DFT results

wurtzite GaN (#186), N-B pair (N_i–B_Ga), charge +2, spin 1/2, about Cs symmetry, nucleus: Ga with 4 N at 1.93 to 1.95 Å, 4.98 Å from the atom with the most spin by HSE (remark: the isotropic part lacks core polarization) → ⁶⁹Ga A-tensor eigenvalue of least magnitude 6.22 MHz, middle principal value of A(⁶⁹Ga) by magnitude 6.23 MHz, principal value of A(⁶⁹Ga) with the greatest magnitude 8.01 MHz
pristine Si(001)(2×1), band of the Si-H stretch of SiH3 bonded to Si (mixed with the symmetric Si-H stretch of SiH2 bonded to Ge and Si; 3 modes per cell) at the reacting site after the step Si2H6(g) → Si2H5* + H* (at neighbouring atoms of two dimers in one row (bare Si and bare Ge)), simulation cell of 2.4 nm² by r2SCAN+rVV10 (remark: the product may have lower forms) → mean internuclear distance r of the bonds taking part in the stretch 1.487 Å, Cartesian interatomic force constant along the bond 16.4 eV/Å²
amorphous SiO2 with 4.1 OH per nm², reaction O-H* + Ru(EtCp)2 → O-Ru(EtCp)* + EtCpH (Ru(EtCp)2 = bis(ethylcyclopentadienyl)ruthenium) at a full inhibitor layer of butyltrihydroxysilane (bound by Si(nBu)(OH)3 + H* → SiC4H11O2* + H2O; 2.8 per nm²), 1.45 nm² cell by optB88-vdW//r2SCAN+rVV10 (remark: not checked against measurements; one patch of a glass that a learned potential made; the slab has a lower form) → energy change of reaction from isolated reactants to adsorbed products 1.08 eV, overall reaction energy, separated reactants to separated products 1.36 eV
hydroxylated anatase TiO2(001), with 4.7 terminal OH per nm², after replacing 0.8 OH per nm² by Br, reaction OH(surface) + HBr(g) → Br(surface) + H2O(g), cell area 1.28 nm² by r2SCAN+rVV10 (remark: not checked against measurements; a rebuilt layer, which a real surface needn't reach) → mean reaction energy between zero coverage and this coverage -0.10 eV
rupture of the Si–N linkage of SiH(OH)2–NHSiH3 (a molecular model of silicon nitride) by HF and H3O⁺ acting together in water, associative mechanism, 3 additional explicit waters, preformed etchant complex at 1 mol/L by ωB97M-V/SMD//B3LYP-D4 (remark: this method missed its lab check; ωB97M-V's Si-N barriers are far below those from measured etch rates) → free energy of activation ΔG_act (25 °C, max. rise from reactants or any prior minimum) 24.5 kJ/mol, log10 of the pseudo-first-order Eyring rate constant per bond in s⁻¹ at 25 °C and 1 mol/L preassociated etchant 8.5
a-RhAl, melted and then quenched by LDA on PBEsol geometries (remark: a learned potential made the glass) → density of states at the Fermi level 0.45 states/(eV atom), energy above the Pm-3m crystal 0.370 eV/atom
CH2CHCHCHCHCHCC adsorbed on Cu(111) by rev-vdW-DF2 (remark: this method missed its lab check) → energy of formation from CH4(g) and H2(g) 10.34 eV
gas-phase reaction CrCp2 + NH3 → CrCp(NH2) + CpH by transition-state theory on ωB97M(2)//PBE0-D3(BJ) (remark: not checked against measurements; a ground state's spin is unsure; the products need a change of spin; the barrier from the reactants' complex may be much higher) → log10 k_eff (s⁻¹) per molecule at 100 Pa co-reactant pressure and 200 °C -18.5, log10 k_eff (s⁻¹) per molecule at 100 Pa co-reactant pressure and 300 °C -14.9, log10 k_eff (s⁻¹) per molecule at 100 Pa co-reactant pressure and 400 °C -12.3